Calculated properties

DFT (r2SCAN) predicts that Hf2IrB2 (P4/mbm) has an absolute value of eQV_zz/h at the iridium nucleus of 173 MHz, a position of the highest-frequency peak in the iridium NQR spectrum of 86.4 MHz and a B-site field-gradient asymmetry parameter of 0.63. DFT (r2SCAN) predicts that CaIrAs (Cmcm) has an absolute value of eQV_zz/h at the iridium nucleus of 234 MHz and a position of the highest-frequency peak in the iridium NQR spectrum of 125 MHz.